First-principles data

Calculations on the (110) surface of W8Mo (space group I4/mmm) (13.4 Å film) with DFT-PBEsol yield a D(E) averaged from about 0.2 eV below to about 0.2 eV above EF of 0.661 states/eV per atom. With r²SCAN+D3(BJ)+SOC, we obtain for In_{Ga} in tetragonal Pd5GaP (space group P4/mmm, #123) (1 in 4) (remark: doubtful: it includes the strain energy of another functional's geometry) a substitutional energy of -0.06 eV. With TM, we obtain for Lu2CCl2 (space group R-3m) a directional harmonic mean hole mass ⟨1/mh*⟩⁻¹ of 0.960 m0. With MVS, we obtain for an isolated sheet of monoclinic ordered Zr0.75Ti0.25Se0.5Te1.5 (space group P2/m, #10) (1 layer) an electron work function of 5.19 eV. With DFT (r2SCAN), we obtain for monoclinic Pd2AgSn8 (space group C2/m, #12) a shortest interatomic distance of 2.724 Å. Calculations on neutral V_{Fe} in tetragonal BaFeSi3 (space group I4mm, #107) (25-atom cell) with vdW-DF2 yield a D(E) averaged from about 0.4 eV below to about 0.4 eV above EF of 0.573 states/eV per atom. With TASK, we obtain for a neutral Ca vacancy in CaSiF6 (space group Fm-3m) (32-atom cell) a calculated max. energy gap near EF of 11.00 eV and a calculated energy of the lowest unoccupied state relative to the highest occupied state of 0.000 eV. With r²SCAN+SOC, we obtain for Sc_{Ta} in tetragonal TaW (space group P4/nmm, #129) (1 in 16) a D(E) averaged from about 0.4 eV below to about 0.4 eV above EF of 0.761 states/eV per atom. Calculations on orthorhombic ordered Ge0.1875Si0.8125 (space group Pmm2, #25) with hybrid DFT (HSE06) yield a calculated max. energy gap near EF of 0.995 eV and a calculated energy of the lowest unoccupied state relative to the highest occupied state of 0.995 eV. Calculations on neutral V_{Pt} in monoclinic SrPtIn4 (space group P2_1/m, #11) (24-atom cell, from the pure elements) with DFT (r2SCAN) (remark: doubtful: it includes the strain energy of another functional's geometry) yield a defect formation energy of 2.13 eV. With PBEsol+SOC, we obtain for Mn_{Zr} in c-zirconium(IV) nitride (1 in 12) (remark: doubtful: the moment doesn't fit the electron count, so bands are partly filled on this k-mesh) a total magnetization of the cell of 3.554 Bohr magnetons, a maximum spin magnetic moment on a single atom of 3.313 Bohr magnetons and a maximum absolute site-resolved orbital moment m_orb of 0.022 Bohr magnetons. Calculations on cubic MgCo (space group Fd-3m, #227) with PBEsol+DMFT yield a largest screened d-shell local moment in the paramagnetic phase of 0.640 Bohr magnetons and a largest instantaneous d-shell magnetic moment of 1.511 Bohr magnetons. Calculations on tetragonal CaPt2Ga2 (space group I4/mmm, #139) with hybrid DFT (HSE06) (remark: doubtful: it includes the strain energy of another functional's geometry) yield a formation energy from the elements of -0.92 eV/atom. Calculations on neutral V_{N} (next to 2 In and 4 Sc) in monoclinic YSc4In3N8 (space group C2/m, #12) (32-atom cell, from the pure elements) with hybrid DFT (HSE06) (remark: doubtful: it includes the strain energy of another functional's geometry) yield a defect formation energy of 3.00 eV. Calculations on an isolated sheet of rhombohedral magnesium telluride (MgTe) (space group R-3m, #166) (2 layers) with HSE06+D3 yield a calculated band-gap energy of 3.37 eV. In experiments on bulk MgTe (phase not stated), the band gap is 3.5 eV (approximate). With BEEF-vdW, we obtain for neutral Lu_{Sc} in a sheet of LuScS2Br2 (36-atom cell, from the pure elements) (remark: doubtful: it includes the strain energy of another functional's geometry) a defect formation energy of -0.36 eV. With DFT (r2SCAN), we obtain for a neutral Sb-on-Ni antisite (next to 8 Ni and 4 Sb) in Ni6InSb (space group P4/mmm) (32-atom cell, from the pure elements) a defect formation energy of 2.93 eV. Calculations on Mn_{Zn} in monoclinic zinc molybdate (1 in 4) with WC yield a total magnetization of the cell of 5 Bohr magnetons and a maximum spin magnetic moment on a single atom of 4.233 Bohr magnetons. Calculations on tetragonal FeNi5Ga2 (100) (space group I4/mmm, #139) (7.3 Å film) with DFT-PBEsol yield a net magnetic moment μ of 0.51 μ_B/atom. With DFT (r2SCAN), we obtain for neutral Nb_{i} in triclinic Y2Nb2C3 (space group P-1, #2) (35-atom cell) a maximum host-atom displacement of 1.815 Å. Calculations on Zr3CoRuSn3 (space group P-62c) with PET-OMat-S (machine-learned potential) yield a volume of 19.9 Å3/atom. With r²SCAN+D3(BJ), we obtain for neutral V_{Se} (site 1 of 5) in triclinic HfSeTe (space group P1, #1) (30-atom cell, from the pure elements) a defect formation energy of 4.24 eV. Calculations on the (100) surface of TiAuAl (space group I4mm) (8.8 Å film) with v2-sregTM yield an electron work function of 3.94 eV. With PET-OMat-S (machine-learned potential), we obtain for tetragonal NiAuIn4 (space group P4/mmm, #123) an isotropic shear modulus μ (Hill approximation) of 26.81 GPa, a VRH-averaged elastic modulus E of 69.99 GPa, a stiffness matrix element C11 of 95.03 GPa, a stiffness matrix element C12 of 39.87 GPa, a stiffness matrix element C13 of 44.71 GPa and a stiffness matrix element C33 of 90.10 GPa.